DFT results

rVV10 run on TeSeF [P-1, #2] finished: wavenumber of the lowest-lying optical phonon at the Brillouin zone centre (negative if imaginary) = 42.38 cm-1
MACE-MPA-0 (machine-learned potential) run on Pd2Zn5 [P4/mbm, #127] finished: wavenumber of the lowest-lying optical phonon at the Brillouin zone centre (negative if imaginary) = 44.49 cm-1
PET-MAD-S 1.6 (machine-learned potential) run on Sn4BiTe5 [I4/m] finished: wavenumber of the lowest-lying optical phonon at the Brillouin zone centre (negative if imaginary) = 18.16 cm-1
DFT-PBEsol run on TiNi2Al5 [I4/mmm, #139] finished: wavenumber of the lowest-lying optical phonon at the Brillouin zone centre (negative if imaginary) = 174.6 cm-1